First-principles data

Crystal, System, Theory, Remark, Result
amorphous In-Ga-O with In:Ga = 1:1, "O atom (bonded to 1 In and 2 Ga; 3.20 Å from the defect) at interstitial H (charge +1; as a hydroxyl; nearest metals Ga at 2.4 Å, Ga at 2.7 Å, In at 2.8 Å, In at 2.8 Å and In at 2.8 Å)", HSE06 on r2SCAN geometries, such values missed their lab check; a learned potential made the glass, quadrupole coupling C_Q of ¹⁷O 5.67 MHz
polar o-Hf0.5Zr0.5O2 with 12.5% of the cations replaced by Ce, "film orientation (001), biaxial strain +2%, one Hf14Zr14Ce4O64 SQS, switching path: uniform, polar ↔ spacer layer swap", HSE06 on r2SCAN+rVV10 geometries, "not checked against measurements; the path passes a structure below both polar states; may be too low, as this method's own top may lie elsewhere", switching barrier 5.1 meV per formula unit
C_O accompanied by added F near the interface of an a-SiO2 layer on a-InGaZnO4 (model #2), "3.7 Å deep in a-InGaZnO4, measured from interface 1", HSE06, one site in one model; includes a wider rearrangement of the stack; an unsure charge correction; not checked against measurements, binding energy (positive if bound) relative to a free F atom (charge +4 before and after) 4.36 eV; binding energy (positive if bound) relative to a free F atom (Fermi level at the VBM of amorphous InGaZnO4) 2.44 eV; binding energy (positive if bound) relative to a free F atom (Fermi level at mid-gap of amorphous InGaZnO4) 3.75 eV; binding energy (positive if bound) relative to a free F atom (Fermi level at the CBM of amorphous InGaZnO4) 5.06 eV
interstitial O near the interface of amorphous Al2O3 on amorphous SiO2, "2.7 Å into the amorphous Al2O3 from interface 1, bonded to 1 Al + 1 Si at charge 0, bonded to 3 Al at charge -2", HSE06, one site in one model; includes a wider rearrangement of the stack; the defect moves or rebonds away from this site; not converged with the cell's size; this method missed its lab check, transition level above valence band of amorphous Al2O3 (0/-2) 1.25 eV; transition level below conduction band of amorphous Al2O3 (0/-2) 4.19 eV; transition level above valence band of amorphous SiO2 (0/-2) 1.77 eV; transition level below conduction band of amorphous SiO2 (0/-2) 5.70 eV